When the addition MoO2I2(g) + Si2H6(g) → MoO(SiH3O)(SiH3)I2(g) is calculated with ωB97M-V//ωB97X-D3(BJ) (remark: not checked against measurements), the free enthalpy of reaction Δ_rG at 200 °C and 1 bar is -5.7 kJ mol⁻¹, the free enthalpy of reaction Δ_rG at 300 °C and 1 bar is 11.5 kJ mol⁻¹ and the free enthalpy of reaction Δ_rG at 400 °C and 1 bar is 28.6 kJ mol⁻¹.